Computed values

TiGe2O6 in C2/c, #15; a fit to the RPA's screening (on r2SCAN's bands); reciprocal screening length: 1.34 Å⁻¹
Al2InYO6 in Pmc21, #26; a fit to the RPA's screening (on r2SCAN's bands); reciprocal screening length: 1.48 Å⁻¹
CuBe2AlS4 in Pmn21; a fit to the RPA's screening (on r2SCAN's bands); reciprocal screening length: 1.31 Å⁻¹
RaBiO5B in P-62c, #190; a fit to the RPA's screening (on r2SCAN's bands); reciprocal screening length: 1.36 Å⁻¹
K8Zn4Ge4O17 in P21, #4; a fit to the RPA's screening (on r2SCAN's bands); reciprocal screening length: 1.35 Å⁻¹
ZnV2O6 in Cmce; a fit to the RPA's screening (on r2SCAN's bands); reciprocal screening length: 1.32 Å⁻¹
W3SeF16 in P1, #1; a fit to the RPA's screening (on r2SCAN's bands); reciprocal screening length: 1.34 Å⁻¹
Be3B13N15 in R3m; a fit to the RPA's screening (on r2SCAN's bands); reciprocal screening length: 1.57 Å⁻¹
BeZn3Se4 in P-43m, #215; a fit to the RPA's screening (on r2SCAN's bands); reciprocal screening length: 1.24 Å⁻¹
ThAl2SrO6 in P4/nbm, #125; a fit to the RPA's screening (on r2SCAN's bands); reciprocal screening length: 1.49 Å⁻¹
GaPtSe in P21/c, #14; a fit to the RPA's screening (on r2SCAN's bands); reciprocal screening length: 1.33 Å⁻¹
HgCd2Se2S in Cmc21; a fit to the RPA's screening (on r2SCAN's bands); reciprocal screening length: 1.18 Å⁻¹